Calculated properties

Task: estimate the r2SCAN result for AlNiPSe (R3m).
Answer: density of states within about 0.2 eV of the Fermi level 0.822 states/eV per atom and mean Fermi velocity 3.865 10⁵ m/s

Task: estimate the SCAN result for Mo2V3 (R-3m).
Answer: density of states within about 0.2 eV of the Fermi level 0.806 states/eV per atom

Task: estimate the mTASK result for Co2GeTi (Fm-3m) (biaxially strained by +2% in the (110) plane, cell otherwise fixed) (remark: doubtful).
Answer: density of states within about 0.2 eV of the Fermi level 0.171 states/eV per atom, mean Fermi velocity 4.967 10⁵ m/s, spin polarisation near the Fermi level 98.42 % and largest spin moment on one atom 1.379 μB

Task: estimate the HSE06 result for Ag2Ni3Sn2 (R-3m).
Answer: density of states within about 0.2 eV of the Fermi level 0.338 states/eV per atom

Q: What does SCAN give for LaSnZn (I4/mmm) (same cell size and shape as MgLaSn) (remark: doubtful: the average over energy may be far from the value at the Fermi level itself, and can even change the other way)?
A: The density of states within about 0.2 eV of the Fermi level is 0.390 states/eV per atom.

Task: estimate the r2SCAN result for YPdZn (Cmcm).
Answer: density of states within about 0.2 eV of the Fermi level 0.522 states/eV per atom, Drude plasma energy (mean over directions) 4.739 eV and resistivity times mean free path, ρλ (mean over directions) 14.05 10⁻¹⁶ Ω m²

Q: What does HSE06 give for NbTa3 (Immm) (at 8 GPa)?
A: The density of states within about 0.2 eV of the Fermi level is 1.017 states/eV per atom and the mean Fermi velocity is 5.466 10⁵ m/s.

Q: What does PBEsol give for BiTeY2 (R-3m)?
A: The density of states within about 0.2 eV of the Fermi level is 0.423 states/eV per atom, the mean Fermi velocity is 6.286 10⁵ m/s, the shear modulus (Hill average) is 33.27 GPa, the Young's modulus (Hill average) is 84.96 GPa, the elastic constant C11 is 106.3 GPa and the elastic constant C12 is 33.44 GPa.

Task: estimate the PBEsol result for Lu2Mn3NiSn4 (C222) (same cell size and shape as Lu2Mn3NiGe4).
Answer: density of states within about 0.2 eV of the Fermi level 0.506 states/eV per atom, spin polarisation near the Fermi level 9.14 % and largest spin moment on one atom 1.984 μB

Task: estimate the BEEF-vdW result for Pd3Ru (Pm-3m).
Answer: density of states within about 0.2 eV of the Fermi level 1.677 states/eV per atom, mean Fermi velocity 3.081 10⁵ m/s, shear modulus (Hill average) 80.36 GPa, Young's modulus (Hill average) 209.7 GPa, elastic constant C11 247.9 GPa and elastic constant C12 144.5 GPa

Task: estimate the HSE06 result for AgCdZr2 (P4/mmm).
Answer: density of states within about 0.2 eV of the Fermi level 0.927 states/eV per atom, mean Fermi velocity 4.172 10⁵ m/s, elastic constant C11 85.25 GPa, elastic constant C12 115.8 GPa, elastic constant C13 80.30 GPa and elastic constant C33 149.1 GPa

Q: What does rev-vdW-DF2 give for NZr2 (I4_1/amd)?
A: The density of states within about 0.2 eV of the Fermi level is 0.428 states/eV per atom and the energy relative to the P42/mnm structure is 4.71 meV/atom.

Q: What does BLYP give for Ag5Ir2 (C2/m)?
A: The density of states within about 0.2 eV of the Fermi level is 0.913 states/eV per atom.

Q: What does HSE06 give for C4HfNb3 (Pm-3m)?
A: The density of states within about 0.2 eV of the Fermi level is 0.298 states/eV per atom.

Q: What does TASK give for silver aluminum ditelluride (AgAlTe2) (R-3m) (same cell size and shape as InAlTe2)?
A: The density of states within about 0.2 eV of the Fermi level is 0.130 states/eV per atom.

Task: estimate the LAK result for Cu6GaHf (P4/mmm) (same cell size and shape as HfRh6Ga).
Answer: density of states within about 0.2 eV of the Fermi level 0.553 states/eV per atom

Task: estimate the r2SCAN result for Ag3Si2Sr (P6/mmm).
Answer: density of states within about 0.2 eV of the Fermi level 0.462 states/eV per atom, Drude plasma energy (mean over directions) 5.400 eV, Drude plasma energy (in the basal plane) 5.167 eV, Drude plasma energy (along c) 5.840 eV, resistivity times mean free path, ρλ (mean over directions) 12.53 10⁻¹⁶ Ω m² and resistivity times mean free path, ρλ (in the basal plane) 12.70 10⁻¹⁶ Ω m²

Task: estimate the LDA result for AlAu2Sr (R-3m) (same cell size and shape as SrPt2Al).
Answer: density of states within about 0.2 eV of the Fermi level 0.491 states/eV per atom and mean Fermi velocity 7.002 10⁵ m/s

Task: estimate the PBEsol result for CaPtSi3 (I4mm).
Answer: density of states within about 0.2 eV of the Fermi level 0.275 states/eV per atom, Drude plasma energy (mean over directions) 4.726 eV, Drude plasma energy (in the basal plane) 4.974 eV, Drude plasma energy (along c) 4.184 eV, resistivity times mean free path, ρλ (mean over directions) 16.52 10⁻¹⁶ Ω m² and resistivity times mean free path, ρλ (in the basal plane) 15.48 10⁻¹⁶ Ω m²

Task: estimate the LDA result for AlCa3Mg2 (P4/mmm).
Answer: density of states within about 0.2 eV of the Fermi level 0.709 states/eV per atom

Q: What does optB88-vdW give for AsMg2Ni3 (R-3m)?
A: The density of states within about 0.2 eV of the Fermi level is 0.547 states/eV per atom.

Q: What does TM give for GaPd2Sc (P4/mmm)?
A: The density of states within about 0.2 eV of the Fermi level is 0.501 states/eV per atom and the mean Fermi velocity is 5.286 10⁵ m/s.

Task: estimate the HSE06 result for CoIrMnSi (F-43m) (P = 12 GPa).
Answer: density of states within about 0.2 eV of the Fermi level 0.162 states/eV per atom, spin polarisation near the Fermi level 92.90 % and largest spin moment on one atom 3.689 μB

Task: estimate the r²SCAN+rVV10 result for Cu4IrTa (F-43m).
Answer: density of states within about 0.2 eV of the Fermi level 0.197 states/eV per atom

Q: What does MS1 give for CaIrPtSi2 (I-4m2)?
A: The density of states within about 0.2 eV of the Fermi level is 0.313 states/eV per atom.

Task: estimate the PBEsol result for TaNbWMo3 (Pm) (remark: doubtful: it relaxed to a cell whose proportions differ from the given one's by over 8%).
Answer: density of states within about 0.2 eV of the Fermi level 0.499 states/eV per atom, shear modulus (Hill average) 112.0 GPa, Young's modulus (Hill average) 293.8 GPa, Drude plasma energy (mean over directions) 7.689 eV, resistivity times mean free path, ρλ (mean over directions) 7.367 10⁻¹⁶ Ω m² and Poisson's ratio (Hill average) 0.311

Task: estimate the r2SCAN result for Co2HfIn (Fm-3m).
Answer: density of states within about 0.2 eV of the Fermi level 0.478 states/eV per atom, mean Fermi velocity 3.805 10⁵ m/s, spin polarisation near the Fermi level 15.29 % and largest spin moment on one atom 0.888 μB

Q: What does PBEsol give for Al5Ir (Pmmm) (biaxial ε∥ = +1.6%, (010) plane)?
A: The density of states within about 0.2 eV of the Fermi level is 0.359 states/eV per atom, the energy relative to the unstrained cell is 4.616 meV/atom and the mean in-plane stress, positive in tension is 2.960 GPa.

Q: What does r2SCAN give for A15 PtV3 (uniaxial strain ∥ [110]: +0.75%)?
A: The density of states within about 0.2 eV of the Fermi level is 1.372 states/eV per atom, the energy relative to the unstrained cell is 0.618 meV/atom and the uniaxial stress, positive in tension is 1.930 GPa.

Task: estimate the LDA result for TiMo2 (Cmme).
Answer: density of states within about 0.2 eV of the Fermi level 1.199 states/eV per atom

Task: estimate the LDA result for Ni3Pd (I4/mmm).
Answer: density of states within about 0.2 eV of the Fermi level 1.739 states/eV per atom, mean Fermi velocity 2.337 10⁵ m/s, spin polarisation near the Fermi level -76.56 % and largest spin moment on one atom 0.694 μB

Q: What does LDA give for Zr2CuHg (P4/mmm)?
A: The density of states within about 0.2 eV of the Fermi level is 0.952 states/eV per atom and the mean Fermi velocity is 4.251 10⁵ m/s.